## N-Nb2O5
DD-RSH-CAM with spin-orbit coupling results
calculated Eg^dir − Eg (DD-RSH-CAM): 0.48 eV

## MgZn3Se4 in P-43m
DD-RSH-CAM with spin-orbit coupling results
calculated Eg^dir − Eg (DD-RSH-CAM): 0.00 eV

## Ag2 Rb1 Se4 Ta1 in I222, No. 23
DD-RSH-CAM with spin-orbit coupling results
calculated Eg^dir − Eg (DD-RSH-CAM): 0.00 eV

## S1 Sn1 in Pca2_1, No. 29
DD-RSH-CAM with spin-orbit coupling results
calculated Eg^dir − Eg (DD-RSH-CAM): 0.00 eV